Computed values

Task: estimate the r²SCAN+rVV10 result for Al3DyC3 [Pnma].
Answer: B0 170 GPa

Q: What does r2SCAN meta-GGA give for GaLa2N3 [C2/c]?
A: The volume per atom is 15.6 Å³/atom.